First-principles data

Task: estimate the r2SCAN result for Sn2PtFeNb2 (I-42d).
Answer: elastic constant C33 279.3 GPa, elastic constant C44 71.38 GPa, Poisson's ratio (Hill average) 0.314, longitudinal speed of sound in a polycrystal 5.205 km/s, transverse speed of sound in a polycrystal 2.708 km/s and elastic Debye temperature 338.7 K

Q: What does PBEsol give for Al3ZnNb2 (P63/mmc)?
A: The elastic constant C33 is 306.9 GPa, the elastic constant C44 is 99.75 GPa, the Poisson's ratio (Hill average) is 0.217, the longitudinal speed of sound in a polycrystal is 6.983 km/s, the transverse speed of sound in a polycrystal is 4.199 km/s and the elastic Debye temperature is 557.8 K.

Task: estimate the r2SCAN result for AlZrHf (P63/mmc).
Answer: elastic constant C33 202.6 GPa, elastic constant C44 68.02 GPa, energy of mixing from Zr2Al and Hf2Al in the P63/mmc structure 7.967 meV/atom, Poisson's ratio (Hill average) 0.264, longitudinal speed of sound in a polycrystal 4.911 km/s and transverse speed of sound in a polycrystal 2.780 km/s

Task: estimate the PBEsol result for Ca5Ir3O12 (P-62m).
Answer: elastic constant C33 373.0 GPa, elastic constant C44 59.10 GPa, Poisson's ratio (Hill average) 0.279, longitudinal speed of sound in a polycrystal 5.795 km/s, transverse speed of sound in a polycrystal 3.210 km/s and elastic Debye temperature 465.3 K